{"compound": "LuZnSn2", "space_group": "P4/nmm", "system": "r2SCAN structure", "method": "r2SCAN with spin–orbit coupling + Boltzmann transport with a constant mean free path", "remark": "the same calculation in r2SCAN missed its lab check", "Hall carrier concentration n_H at 295 K (from the magnitude of the mean R_H) [×10²² cm⁻³]": 2.16, "Hall mobility per nanometre of carrier mean free path (T = 295 K) [cm²/(V s)]": 1.89}
{"compound": "OH-terminated a-WO3 (4.1 OH/nm²) as a model for tungsten native oxide", "system": "reaction O-[C3H9Si]* + HfCl4 → O-HfCl3* + [C3H9Si]Cl at a full inhibitor layer of (dimethylamino)trimethylsilane (bound by SiMe3(NMe2) + H* → SiC3H9* + C2H7N; 2.7 per nm²), lateral cell area: 1.46 nm²", "method": "HSE06-D3(BJ)//r2SCAN+rVV10", "remark": "not checked against measurements; one patch of a glass that a learned potential made", "reaction energy from the separated reactants to the adsorbed products [eV]": 0.67, "reaction energy between isolated reactants and isolated products [eV]": 0.02}
{"compound": "polar orthorhombic (Pca21) Hf0.25Zr0.75O2 with Ce on 6.25% of the cation sites", "system": "stress-free, one quasi-random Zr23Hf7Ce2O64 cell", "method": "r2SCAN+rVV10", "cell volume per cation [Å^3]": 34.19, "mean polar off-site displacement of the anion sublattice from fluorite [Å]": 0.280}
{"compound": "amorphous InGaZnO_x (In/Ga/Zn molar ratio 2/1/1)", "system": "Ga atom (bonded to 4 O; 2.52 Å from the defect) at an O vacancy holding one H (charge +1; as H on metal; the missing O was bonded to 2 In, 1 Ga and 1 Zn; nearest metals In at 2.1 Å, Zn at 2.2 Å, In at 2.2 Å, Ga at 2.5 Å and Zn at 3.0 Å)", "method": "DFT-r2SCAN", "remark": "not checked against measurements; a learned potential made the glass; without the cell's charged background, about 0.2 eV higher per unit of positive charge; with the core hole its sign may differ", "Ga 1s BE shift (initial state only) vs. mean Ga BE of the defect-free film [eV]": 0.63, "ΔE_B(Ga 1s, initial state) with respect to the same site in the defect-free cell [eV]": 0.30}
{"compound": "antipolar orthorhombic (Pbca) ZrO2 with Ba on 3.12% of the cation sites and compensating vacancies on 1.56% of the O sites", "system": "clamped to the polar phase's (001) plane at +3% biaxial strain, in its own lowest orientation, one quasi-random Zr31BaO63 cell", "method": "r2SCAN+rVV10", "Ba effective coordination number": 7.3, "mean bond length around Ba [Å]": 2.665, "Zr effective coordination number": 6.6, "mean bond length around Zr [Å]": 2.162, "O effective coordination number": 3.3, "mean bond length around O [Å]": 2.160}
{"compound": "substrate-free HfO2 film with a thickness of 6 cation layers, cut parallel to the (001) plane of the polar Pca21 crystal", "system": "c as the polar axis, each termination takes up 1 HF per cell of area 26 Å², terminations named for their as-cleaved polarity", "method": "LDA on r2SCAN+rVV10 geometries", "remark": "not checked against measurements; the film left that phase as it relaxed, and what it became depends on the search", "slab energy in excess of the bulk crystal and free HF at 0 K, divided by the total area of both surfaces [J/m2]": 0.293, "relative energy ΔE taking the bulk m-phase (P21/c) and isolated HF at 0 K as zero [meV per cation]": 128.4}
{"compound": "Br-covered Mo(110) at a coverage of 1.2 Br atoms/nm², starting from the clean surface", "system": "lateral cell area of 0.84 nm²", "method": "r2SCAN+rVV10", "mean Bader charge before modification of surface Mo bonded to 1 Br of the added atoms [e]": -0.07, "Q_Bader (mean, after modification) of surface Mo bonded to 1 added Br [e]": 0.09, "d_bb(Mo–Mo), mean over intact back bonds, before modification, surface Mo bonded to 1 added Br [Å]": 2.695, "average length of the unbroken Mo–Mo back bonds after surface modification, for surface Mo atoms with 1 added Br attached [Å]": 2.720}
{"compound": "H3PO4 attack on a WO2(OH)-OWO2OH cluster representing WO3 with W–O bond rupture in aqueous medium", "system": "microsolvated by 3 extra waters, 1 mol/L etchant, metal binds the entering ligand first", "method": "ωB97M-V/SMD//B3LYP-D4", "remark": "this method missed its lab check; includes the metal's uptake of water; the metal may hold too few waters; forms with a further bridge, which can be much lower, were left out", "electronic energy change on forming the reactant complex from the isolated reactants [kJ/mol]": -111.1, "ΔE‡_el (separated reactants → TS1, W-O bond formation) [kJ/mol]": -110.3, "ΔE_el(INT1, bond intact, new non-aqua ligand on the metal) vs. separated reactants [kJ/mol]": -118.7, "ΔE‡_elec (separated reactants → TS2, W–O bond formation) [kJ/mol]": -91.4, "electronic energy of the second intermediate (bond intact, new non-water ligand on the metal) relative to separated reactants [kJ/mol]": -91.9, "electronic energy of the product complex relative to the isolated reactants [kJ/mol]": -71.3}
{"compound": "first intermediate in the aqueous cleavage of the Ge-H bond of GeH(GeH3)(OH)-H (a cluster model of germanium) by OH⁻", "system": "3 further explicit waters, etchant at 1 mol/L, associative path; at this point: adduct", "method": "ωB97M-V/SMD//B3LYP-D4", "Ge-H Wiberg bond order (bond to the leaving group)": 0.92, "IAO partial charge of the central Ge [e]": 0.69, "IAO charge on the leaving H [e]": -0.12}
{"compound": "missing oxygen atom in amorphous Ga-Zn oxide with an Ga-to-Zn atomic ratio of 2:1", "system": "mean over O sites coordinated by 3 Ga and 1 Zn", "method": "DFT-r2SCAN", "remark": "a learned potential made the glass; not checked against measurements", "ΔE_site relative to the average oxygen site (charge +2) [eV]": -0.37}
{"compound": "H3PO4 attack on a GeCl(OH)2-OGeH3 cluster representing GeO2 with Ge–O bond rupture in aqueous medium", "system": "3 additional explicit water molecules, 1 M etchant, associative mechanism", "method": "ωB97M-V/SMD//B3LYP-D4", "remark": "this method missed its lab check; the change with temperature is unreliable; rough, as its top isn't a saddle", "Gibbs free energy barrier at 80 °C (largest rise from the reactants or any preceding minimum) [kJ/mol]": 55.4, "log10 of the Eyring rate constant per bond (s⁻¹) at 80 °C and 1 M etchant": 4.7, "Gibbs free energy barrier at 160 °C (largest rise from the reactants or any preceding minimum) [kJ/mol]": 74.2, "log10 of the Eyring rate constant per bond (s⁻¹) at 160 °C and 1 M etchant": 4.0}
{"compound": "hcp cobalt metal", "space_group": "P6_3/mmc", "system": "Cr_Co defect", "method": "RPBE", "remark": "this method missed its lab check", "relaxation volume ΔV_rel [Å^3]": 0.4, "strain derivative of the formation energy under tensile biaxial strain in the (001) plane [meV/%]": -28, "strain derivative of the defect formation energy under uniaxial tension along [100] [meV/%]": -8}